DFT results

## Ta3Al2C (space group P4132), r2SCAN lattice parameters and atomic positions
r2SCAN + SOC results
areal ballistic conductance for transport normal to the (001) plane: 0.203 ×10¹⁵ S/m²
areal ballistic conductance for transport normal to the (110) plane: 0.193 ×10¹⁵ S/m²
areal ballistic conductance for transport normal to the (111) plane: 0.195 ×10¹⁵ S/m²

## an extra Na atom in amorphous Ga2O3, Fermi level at mid-gap
DD-PBE0 on r2SCAN geometries results
remark: not checked against measurements; a learned potential made the glass
lowest-energy charge state: 1 e